When tetragonal ordered RhIn0.2Ga0.8 (space group P4/mmm) is calculated with r²SCAN, the bare plasma frequency ω_pl is 4.79 eV, the RMS Fermi velocity is 6.94 ×10⁵ m/s, the resistivity–mean free path product (ρλ) is 17.3 ×10⁻¹⁶ Ω m², the minimum plasma frequency is 4.65 eV, the maximum Drude plasma frequency is 4.85 eV and the ρλ along the most favorable axis is 17.1 ×10⁻¹⁶ Ω m².
When orthorhombic K2PdBrF3 (space group Amm2) is calculated with HSE, the computed VBM–CBM gap is 2.57 eV.